DFT results

Ti2AlO (space group P63/mmc), neutral Ti-on-Al antisite, 32-atom cell, from the pure elements
functional: PBEsol
ΔEf: 0.35 eV

BaSr₂Sc₂O₆ (space group No. 139), neutral Sc antisite on the Sr site, 33-atom supercell, elemental reference states
functional: r2SCAN+D3(BJ)-ATM
ΔEf: 0.91 eV

Nb₁₅Ru (space group No. 221), neutral Nb vacancy (site 2 of 4), 32-site supercell, μ_Nb at the Nb-rich limit
functional: TM
remark: doubtful: it includes the strain energy of another functional's geometry
ΔEf: 2.61 eV

In₄AlPAs₄ (space group No. 8), neutral As vacancy (site 4 of 4), 30-atom supercell, elemental reference states
functional: LDA
remark: doubtful: it includes the strain energy of another functional's geometry
ΔEf: 2.84 eV

Hf₃ZrC₂S₂ (space group No. 156), neutral Hf vacancy (site 2 of 3), 32-atom supercell, elemental reference states
functional: AM05
remark: doubtful: it includes the strain energy of another functional's geometry
ΔEf: 4.58 eV

Ga₂Al₅P₄As₃ (space group No. 1), neutral H interstitial, 28-atom supercell, elemental reference states
functional: PBEsol+D3(BJ)
remark: doubtful: it includes the strain energy of another functional's geometry
ΔEf: 1.64 eV

NbMo₁₅ (space group No. 221), neutral Mo vacancy (site 3 of 4), 32-site supercell, μ_Mo at the Mo-rich limit
functional: HSE06
remark: doubtful: it includes the strain energy of another functional's geometry
ΔEf: 4.13 eV

InSbSSe₂, neutral In vacancy in a sheet, 35-atom supercell, elemental reference states
functional: r2SCAN+D3(BJ)
remark: doubtful: it includes the strain energy of another functional's geometry
ΔEf: 3.94 eV

MgTi2Pd4Zn (space group R-3m), neutral Pd vacancy (14-fold site), 32-atom cell, from the pure elements
functional: PBEsol
ΔEf: 1.81 eV

Ti₂MoBi (space group No. 123), neutral Mo antisite on the Ti site, 32-atom supercell, elemental reference states
functional: r2SCAN
ΔEf: 1.35 eV

Ti₃Co₄Cu (space group No. 166), neutral Co vacancy (next to 6 Co, 1 Cu and 7 Ti), 32-atom supercell, elemental reference states
functional: PET-OMat-S (machine-learned potential)
ΔEf: 1.38 eV

TiTa2VSi8 (space group C2), neutral Ti-on-Si antisite (next to 2 Si, 4 Ta and 2 V), 36-atom cell, from the pure elements
functional: MS0
remark: doubtful: it includes the strain energy of another functional's geometry
ΔEf: -0.57 eV

CrMn₂Al (space group No. 123), neutral Cr vacancy, 32-atom supercell, elemental reference states
functional: SevenNet-l3i5 (machine-learned potential)
ΔEf: 2.09 eV

HfRuRhIn (space group No. 216), neutral Rh antisite on the Hf site, 32-atom supercell, elemental reference states
functional: PET-OMAD-S (machine-learned potential)
ΔEf: 3.11 eV

Hf2ZrRh (space group P4/mmm), neutral Hf-on-Rh antisite, 32-atom cell, from the pure elements
functional: r2SCAN
ΔEf: 3.08 eV

PbC₂N₂S₂ (space group No. 15), neutral C vacancy, 28-atom supercell, elemental reference states
functional: r2SCAN
ΔEf: 1.79 eV

Ta4WC2N3 (space group Cm), neutral N-on-C antisite (site 2 of 2), 30-atom cell, from the pure elements
functional: r2SCAN
ΔEf: -1.87 eV

KYRuH₆ (space group No. 216), neutral Y vacancy, 72-atom supercell, elemental reference states
functional: PBEsol
ΔEf: 6.49 eV

CsCl-type CaPd (space group Pm-3m), neutral Ca vacancy, 32-atom cell, Ca-rich
functional: PET-OMat-S (machine-learned potential)
ΔEf: 2.63 eV

YIrPtSi₂ (space group No. 129), neutral Si vacancy (4-fold site), 40-atom supercell, elemental reference states
functional: r2SCAN
ΔEf: 1.27 eV

KH₃Cu₂P₂O₈F₂ (space group No. 12), neutral O vacancy (site 1 of 3), 36-atom supercell, elemental reference states
functional: PBEsol
ΔEf: 2.88 eV

LaYAl₂ (space group No. 225), neutral Y antisite on the La site, 32-atom supercell, elemental reference states
functional: PET-MAD-S 1.6 (machine-learned potential)
ΔEf: 0.03 eV

Mg6RhIn2 (space group P31m), neutral Rh-on-In antisite, 54-atom cell, from the pure elements
functional: PBEsol
ΔEf: -0.23 eV

Y₂Sc₃InN₆ (space group No. 5), neutral Sc vacancy (site 3 of 3), 36-atom supercell, elemental reference states
functional: r2SCAN
ΔEf: 9.72 eV